1. Cmcm YGe3(001) on R-3m PtTe(0001): r2SCAN+rVV10 work of separation 1.07 J m-2, shortest interatomic distance across the interface 2.69 Å, V_CPD -0.769 eV